First-principles data

gallium nitride (GaN), B-for-Ga substitution complexed with a Li-for-Ga substitution (B_{Ga}–Li_{Ga}), charge -1, C1 symmetry, local vibrational mode: the 2nd highest of 9 by r2SCAN (remark: may lie within the host's longitudinal optical band) -> fraction of the mode's kinetic energy on an N atom 1.96 Å from the defect's Li (smaller fraction of 2 such atoms) 0.03, vibration angle of the defect's B atom with respect to the c-axis 38 deg
zinc-blende AlAs (space group F-43m), O on As's site next to Si on Al's site, charge 0, C3v symmetry, local vibrational mode: the 3rd highest of 8, 2-fold degenerate, in a phonon gap by r2SCAN (remark: less sure, as it changed much with one k-point) -> KE(defect Si)/KE(mode) 0.38, fraction of the mode's kinetic energy on an As atom 2.45 Å from the defect's Si (largest fraction among 3 such atoms) 0.04, fractional contribution to the mode's kinetic energy from the 2nd largest contributor of 3 arsenic atoms 2.45 Å from the defect's silicon 0.04, fraction of the mode's kinetic energy on an As atom 2.45 Å from the defect's Si (3rd largest fraction among 3 such atoms) 0.04, largest single-atom fractional contribution to the kinetic energy of the mode among 3 nearby aluminum atoms 0.04, mode kinetic energy fraction on the 2nd-largest contributor of 3 nearby Al atoms 0.03